Computed values

compound  case  functional  remark  energy of the crystal that it was cut from relative to the bulk monoclinic (P21/c) phase [meV per cation]
substrate-free ZrO₂ film 12 cation layers thick, cut parallel to the (110) plane of the cubic Fm-3m crystal  no adsorbates, symmetry imposed  one-shot HSE06 on r²SCAN+rVV10 orbitals and geometries  not checked against measurements  174.4
a free-standing (101) film of 5 cation layers cut from tetragonal (P42/nmc) HfO2  indexed on a 3.6 × 3.6 × 5.2 Å cell, with 4 × (O replaced by 2 F) on each face per 45 Å² cell  r²SCAN+rVV10  not checked against measurements  127.8
substrate-free Hf₀.₅Zr₀.₅O₂ film 5 cation layers thick, cut parallel to the (201) plane of the antipolar Pbca crystal  Miller indices referred to a 10.0 × 5.2 × 5.1 Å cell, alternating Hf and Zr planes, clean surface  one-shot HSE06 on r²SCAN+rVV10 orbitals and geometries  not checked against measurements  54.8